{"formula": "alpha-quartz O2Si", "case": "(V(O) + Al(Si)) complex, net charge -1 e", "xc": "r²SCAN", "remark": "such values missed their lab check", "ΔEB(O 1s) w.r.t. perfect bulk (initial-state approx., 1 atom, 2.0 Å from defect center) [eV]": -2.13, "initial-state O 1s BE shift vs. pristine bulk (one atom at 2.1 Å from the defect center, lower-valued of 2 distinct environments there) [eV]": -2.17, "initial-state O 1s core-level shift (CLS, binding-energy scale) from pristine bulk for one atom in the shell 2.1 Å from the defect center, higher in value of the shell's 2 site classes [eV]": -2.09, "ΔEB(O 1s) w.r.t. perfect bulk (initial-state approx., 1 atom, 2.9 Å from defect center) [eV]": -1.23, "ΔEB(O 1s) w.r.t. perfect bulk (initial-state approx., 1 atom, 3.0 Å from defect center) [eV]": -1.14, "ΔEB(O 1s) w.r.t. perfect bulk (initial-state approx., 1 atom, 3.1 Å from defect center) [eV]": -1.09}
{"formula": "GaInO4Zn", "sg": "P2/m", "case": "(V(Zn) + Sn(In)) complex, Ga/Zn row ordering, q = -1, In site with 6 In–O bonds of 2.17–2.23 Å", "xc": "r²SCAN", "remark": "such values missed their lab check", "ΔEB(O 1s) w.r.t. perfect bulk (initial-state approx., 1 atom, 1.0 Å from defect center) [eV]": -0.58, "ΔEB(O 1s) w.r.t. perfect bulk (initial-state approx., 1 atom, 2.2 Å from defect center) [eV]": -1.17, "initial-state O 1s BE shift vs. pristine bulk (one atom at 2.5 Å from the defect center, lower-valued of 2 distinct environments there) [eV]": 0.05, "initial-state O 1s core-level shift (CLS, binding-energy scale) from pristine bulk for one atom in the shell 2.5 Å from the defect center, higher in value of the shell's 2 site classes [eV]": 0.12, "ΔEB(O 1s) w.r.t. perfect bulk (initial-state approx., 1 atom, 3.0 Å from defect center) [eV]": 0.01, "ΔEB(O 1s) w.r.t. perfect bulk (initial-state approx., 1 atom, 3.1 Å from defect center) [eV]": -0.01}
{"formula": "hexagonal La2O3", "sg": "P-3m1", "case": "vacancy of O, charge 0, on the O site with 6 La at 2.73 Å", "xc": "r²SCAN", "remark": "such values missed their lab check", "initial-state chemical shift of the O 1s binding energy with respect to the defect-free host, averaged over 6 atoms located 3.1 Å from the center of the defect [eV]": 0.02, "ΔEB(O 1s) w.r.t. perfect bulk (initial-state approx., 1 atom, 3.9 Å from defect center) [eV]": 0.00, "initial-state chemical shift of the O 1s binding energy with respect to the defect-free host, averaged over 3 atoms located 4.0 Å from the center of the defect [eV]": 0.00, "initial-state chemical shift of the O 1s binding energy with respect to the defect-free host, averaged over 2 atoms located 5.1 Å from the center of the defect [eV]": 0.06}
{"formula": "monoclinic HfO2", "sg": "P21/c", "case": "vacancy of O, charge 0, on the O site with 4 Hf at 2.14 to 2.25 Å", "xc": "r²SCAN", "remark": "such values missed their lab check", "ΔEB(O 1s) w.r.t. perfect bulk (initial-state approx., 1 atom, 3.3 Å from defect center) [eV]": -0.01, "initial-state ΔEB(O 1s) w.r.t. perfect crystal (avg. of 2 atoms at r = 3.6 Å from defect center, lower-valued of 2 site types at this r) [eV]": -0.04, "initial-state O 1s core-level shift (CLS, binding-energy scale) from pristine bulk for one atom in the shell 3.6 Å from the defect center, higher in value of the shell's 2 site classes [eV]": 0.02}
{"formula": "c-In2O3", "case": "(O(i) + Sn(In)) complex, charge state +1, at the In site coordinated by 6 O at 2.13–2.23 Å", "xc": "r²SCAN", "remark": "such values missed their lab check", "ΔEB(O 1s) w.r.t. perfect bulk (initial-state approx., 1 atom, 3.0 Å from defect center) [eV]": 0.91, "ΔEB(O 1s) w.r.t. perfect bulk (initial-state approx., 1 atom, 3.4 Å from defect center) [eV]": 0.19, "initial-state O 1s BE shift vs. pristine bulk (one atom at 3.7 Å from the defect center, lower-valued of 2 distinct environments there) [eV]": 0.20, "initial-state O 1s core-level shift (CLS, binding-energy scale) from pristine bulk for one atom in the shell 3.7 Å from the defect center, higher in value of the shell's 2 site classes [eV]": 0.30}
{"formula": "beta-Ga2O3", "sg": "C2/m", "case": "point defect O(i), charge state 0, at the O site coordinated by 3 Ga at 1.84–1.94 Å", "xc": "r²SCAN", "remark": "such values missed their lab check", "ΔEB(O 1s) w.r.t. perfect bulk (initial-state approx., 1 atom, 0.0 Å from defect center) [eV]": 0.86, "ΔEB(O 1s) w.r.t. perfect bulk (initial-state approx., 1 atom, 1.4 Å from defect center) [eV]": 1.73, "initial-state O 1s BE shift vs. pristine bulk (one atom at 2.5 Å from the defect center, lower-valued of 2 distinct environments there) [eV]": -0.30, "initial-state O 1s core-level shift (CLS, binding-energy scale) from pristine bulk for one atom in the shell 2.5 Å from the defect center, higher in value of the shell's 2 site classes [eV]": -0.21, "ΔEB(O 1s) w.r.t. perfect bulk (initial-state approx., 1 atom, 2.6 Å from defect center) [eV]": -0.15, "ΔEB(O 1s) w.r.t. perfect bulk (initial-state approx., 1 atom, 2.9 Å from defect center) [eV]": 0.25}
{"formula": "HfZrO4", "sg": "Pc", "case": "Al on Zr's site next to F on O's site, polar orthorhombic phase, Hf and Zr in alternate (001) planes, charge 0, on the O site with 2 Zr at 2.04 to 2.16 Å and 1 Hf at 2.13 Å", "xc": "r²SCAN", "remark": "such values missed their lab check", "ΔEB(O 1s) w.r.t. perfect bulk (initial-state approx., 1 atom, 2.0 Å from defect center) [eV]": -0.19, "ΔEB(O 1s) w.r.t. perfect bulk (initial-state approx., 1 atom, 2.2 Å from defect center) [eV]": -0.19, "ΔEB(O 1s) w.r.t. perfect bulk (initial-state approx., 1 atom, 2.3 Å from defect center) [eV]": -0.30, "ΔEB(O 1s) w.r.t. perfect bulk (initial-state approx., 1 atom, 2.5 Å from defect center) [eV]": -0.36, "ΔEB(O 1s) w.r.t. perfect bulk (initial-state approx., 1 atom, 2.7 Å from defect center) [eV]": -0.63, "initial-state O 1s BE shift vs. pristine bulk (one atom at 2.9 Å from the defect center, lower-valued of 2 distinct environments there) [eV]": -0.05}
{"formula": "alpha-Al2O3", "sg": "R-3c", "case": "(Si(Al) + C(Al)) complex, net charge +2 e", "xc": "r²SCAN", "remark": "such values missed their lab check", "initial-state chemical shift of the O 1s binding energy with respect to the defect-free host, averaged over 3 atoms located 1.6 Å from the center of the defect [eV]": 0.26, "initial-state chemical shift of the O 1s binding energy with respect to the defect-free host, averaged over 3 atoms located 2.1 Å from the center of the defect [eV]": 3.26, "initial-state chemical shift of the O 1s binding energy with respect to the defect-free host, averaged over 3 atoms located 3.1 Å from the center of the defect [eV]": 0.69, "initial-state chemical shift of the O 1s binding energy with respect to the defect-free host, averaged over 2 atoms located 3.5 Å from the center of the defect [eV]": 0.88, "initial-state chemical shift of the O 1s binding energy with respect to the defect-free host, averaged over 3 atoms located 4.2 Å from the center of the defect [eV]": 0.82}
{"formula": "monoclinic O2Zr", "sg": "P21/c", "case": "(V(O) + Cl(O)) complex, charge state +3, at the O site coordinated by 3 Zr at 2.05–2.16 Å", "xc": "r²SCAN", "remark": "such values missed their lab check", "ΔEB(O 1s) w.r.t. perfect bulk (initial-state approx., 1 atom, 2.4 Å from defect center) [eV]": 0.87, "ΔEB(O 1s) w.r.t. perfect bulk (initial-state approx., 1 atom, 2.6 Å from defect center) [eV]": 0.67, "ΔEB(O 1s) w.r.t. perfect bulk (initial-state approx., 1 atom, 2.7 Å from defect center) [eV]": 0.45, "initial-state O 1s BE shift vs. pristine bulk (one atom at 3.0 Å from the defect center, lower-valued of 2 distinct environments there) [eV]": 0.39, "initial-state O 1s core-level shift (CLS, binding-energy scale) from pristine bulk for one atom in the shell 3.0 Å from the defect center, higher in value of the shell's 2 site classes [eV]": 0.89, "ΔEB(O 1s) w.r.t. perfect bulk (initial-state approx., 1 atom, 3.2 Å from defect center) [eV]": 0.39}
{"formula": "anatase O2Ti", "case": "(H(i) + V(O)) complex, net charge +1 e", "xc": "r²SCAN", "remark": "such values missed their lab check; the H fills the vacancy", "ΔEB(O 1s) w.r.t. perfect bulk (initial-state approx., 1 atom, 4.0 Å from defect center) [eV]": 0.23}
{"formula": "wurtzite OZn", "case": "(V(Zn) + Mg(Zn)) complex, net charge -2 e", "xc": "r²SCAN", "remark": "such values missed their lab check", "ΔEB(O 1s) w.r.t. perfect bulk (initial-state approx., 1 atom, 1.4 Å from defect center) [eV]": -2.22, "ΔEB(O 1s) w.r.t. perfect bulk (initial-state approx., 1 atom, 2.2 Å from defect center) [eV]": -1.88, "initial-state chemical shift of the O 1s binding energy with respect to the defect-free host, averaged over 2 atoms located 2.6 Å from the center of the defect [eV]": -0.97, "initial-state chemical shift of the O 1s binding energy with respect to the defect-free host, averaged over 2 atoms located 3.3 Å from the center of the defect [eV]": -1.88, "ΔEB(O 1s) w.r.t. perfect bulk (initial-state approx., 1 atom, 3.4 Å from defect center) [eV]": -1.04}
{"formula": "zircon-type HfO4Si", "case": "(V(Si) + V(O)) complex, net charge -2 e", "xc": "r²SCAN", "remark": "such values missed their lab check", "initial-state chemical shift of the O 1s binding energy with respect to the defect-free host, averaged over 2 atoms located 3.7 Å from the center of the defect [eV]": -0.33, "ΔEB(O 1s) w.r.t. perfect bulk (initial-state approx., 1 atom, 4.1 Å from defect center) [eV]": -0.67, "ΔEB(O 1s) w.r.t. perfect bulk (initial-state approx., 1 atom, 4.5 Å from defect center) [eV]": -1.05, "ΔEB(O 1s) w.r.t. perfect bulk (initial-state approx., 1 atom, 5.5 Å from defect center) [eV]": -1.04}